Simulation summary

PBE0-D3(BJ) predicts that the gas-phase reaction Mo(OiPr)6 → MoH(OiPr)5 + Me2CO (remark: not checked against measurements) has a ΔH_298K for the reaction of 128.6 kJ mol⁻¹ and a ΔS_rxn at 298 K and 1 bar of 200 J/(mol K). CCSD(T)//PBE0-D3(BJ) predicts that the gas-phase reaction Al(OEt)3 + H2S → Al(OEt)2(SH) + EtOH (remark: not checked against measurements) has a ΔH_298K for the reaction of 24.8 kJ mol⁻¹. ωB97M(2)//PBE0-D3(BJ) predicts that the gas-phase reaction CF3C(O)CCOH → OHCCCO + CF3 (remark: not checked against measurements) has a ΔH_298K of reaction of 311.2 kJ mol⁻¹. CCSD(T)//ωB97X-D3(BJ) predicts that the gas-phase protolysis SiH2Cl2 + HI → SiHCl2I + H2 has a 298 K reaction enthalpy of -61.6 kJ mol⁻¹. rev-vdW-DF2//PBE0-D3(BJ) predicts that the gas-phase reaction CoO → Co + O (remark: not checked against measurements) has a ΔH_298K of reaction of 489.7 kJ mol⁻¹. ωB97M-V//ωB97X-D3(BJ) gives the gas-phase reaction NH3 + Si(OCH3)(OSiH3)3 → CH3OH + Si(NH2)(OSiH3)3 (second reactant: a molecular model of a methoxy group; surface modeled: silica) (remark: not checked against measurements) a 298 K reaction enthalpy of 48.2 kJ mol⁻¹, a free enthalpy of reaction Δ_rG at 100 °C and 1 bar of 42.6 kJ mol⁻¹, a free enthalpy of reaction Δ_rG at 200 °C and 1 bar of 40.1 kJ mol⁻¹, a free enthalpy of reaction Δ_rG at 300 °C and 1 bar of 37.4 kJ mol⁻¹ and a free enthalpy of reaction Δ_rG at 400 °C and 1 bar of 34.6 kJ mol⁻¹. CCSD(T)//ωB97X-D3(BJ) predicts that the gas-phase abstraction InF3 + CH3 → InF2 + CH3F has a 298 K reaction enthalpy of -23.9 kJ mol⁻¹. ωB97M(2)//PBE0-D3(BJ) predicts that the gas-phase reaction Ti(OEt)4 + HF → TiF(OEt)3 + EtOH (remark: not checked against measurements) has a ΔH_298K for the reaction of -44.8 kJ mol⁻¹. PBE0-D3(BJ) predicts that the gas-phase reaction Sn(iPr)(NMe2)3 + HF → SnF(NMe2)3 + C3H8 (remark: not checked against measurements) has a ΔH_298K for the reaction of -81.5 kJ mol⁻¹ and a ΔS_rxn at 298 K and 1 bar of 34 J/(mol K). r²SCAN+rVV10//PBE0-D3(BJ) gives the gas-phase reaction SiH2F2 → SiHF + HF (remark: not checked against measurements) a ΔH_298K of reaction of 367.5 kJ mol⁻¹. ωB97M-V//ωB97X-D3(BJ) predicts that the gas-phase reaction Hf(CH3O)3Cp + Si(OH)(CH3)(OSiH3)2 → Hf(OSi(CH3)(OSiH3)2)(CH3O)3 + CpH (second reactant: a molecular model of a silanol beside a methyl; surface modeled: a low-k organosilicate) (remark: not checked against measurements) has a 298 K reaction enthalpy of -22.7 kJ mol⁻¹, a free enthalpy of reaction Δ_rG at 100 °C and 1 bar of -10.0 kJ mol⁻¹, a free enthalpy of reaction Δ_rG at 200 °C and 1 bar of -6.7 kJ mol⁻¹, a free enthalpy of reaction Δ_rG at 300 °C and 1 bar of -3.3 kJ mol⁻¹ and a free enthalpy of reaction Δ_rG at 400 °C and 1 bar of 0.2 kJ mol⁻¹. ωB97M-V//PBE0-D3(BJ) gives the gas-phase reaction NbI4 → NbI3 + I (remark: not checked against measurements; unsure, as CCSD(T) disagrees) a ΔH_298K of reaction of 246.4 kJ mol⁻¹. PBE0-D3(BJ)//ωB97X-D3(BJ) predicts that the gas-phase protolysis RuCl4 + CH3OH → Ru(CH3O)Cl3 + HCl (remark: the same calculation in ωB97M-V missed its lab check on transition metals' reaction enthalpies; a ground state's spin is unsure) has a 298 K reaction enthalpy of 23.3 kJ mol⁻¹. PW6B95-D3(BJ)//ωB97X-D3(BJ) predicts that the gas-phase protolysis MoCl4 + CH3OH → Mo(CH3O)Cl3 + HCl (remark: the same calculation in ωB97M-V missed its lab check on transition metals' reaction enthalpies) has a 298 K reaction enthalpy of 16.4 kJ mol⁻¹. ωB97M-V//ωB97X-D3(BJ) predicts that the gas-phase reaction HfI4 + Si(OH)2(OSiH3)2 → Hf(OSi(OH)(OSiH3)2)I3 + HI (second reactant: a molecular model of a geminal silanol; surface modeled: silica) (remark: not checked against measurements; the new group bends back onto the metal, which a surface may not allow) has a 298 K reaction enthalpy of -38.2 kJ mol⁻¹, a free enthalpy of reaction Δ_rG at 100 °C and 1 bar of -25.0 kJ mol⁻¹, a free enthalpy of reaction Δ_rG at 200 °C and 1 bar of -21.1 kJ mol⁻¹, a free enthalpy of reaction Δ_rG at 300 °C and 1 bar of -17.1 kJ mol⁻¹ and a free enthalpy of reaction Δ_rG at 400 °C and 1 bar of -13.2 kJ mol⁻¹. ωB97M-V//ωB97X-D3(BJ) predicts that the vapor-phase ligand metathesis of IrCl(CO)3 with AlH3 giving IrH(CO)3 and AlH2Cl (remark: not checked against measurements) has a 298 K reaction enthalpy of -94.5 kJ mol⁻¹, a free enthalpy of reaction Δ_rG at 100 °C and 1 bar of -102.5 kJ mol⁻¹, a free enthalpy of reaction Δ_rG at 200 °C and 1 bar of -104.9 kJ mol⁻¹, a free enthalpy of reaction Δ_rG at 300 °C and 1 bar of -107.3 kJ mol⁻¹ and a free enthalpy of reaction Δ_rG at 400 °C and 1 bar of -109.8 kJ mol⁻¹.